According to PBEsol ΔSCF on r²SCAN+rVV10 geometries, a surface O atom (bonded to H and Si, and to Al of the adsorbate; donating an H bond to Cl; level with the adsorbate-free surface's top heavy atom) beside the adsorbed product of the step Al-O-H* + HfCl4 → Al-O-HfCl3* + HCl (earlier: AlMe3 monomer binds at O-H and loses Me as CH4, then H2O replaces the grafted group's Me with OH, releasing CH4 (twice)) on α-cristobalite SiO2(101) with 4.9 single silanols per nm² (coverage 0.61 per nm²) (remark: its lab check passed, but had no case like this; the product may have lower forms) has a core-level O 1s binding energy (from the vacuum level of the adsorbate-free surface, calibrated to one measured line) of 539.57 eV and a core-level O 1s binding-energy shift (relative to the substrate's own line) of 1.63 eV.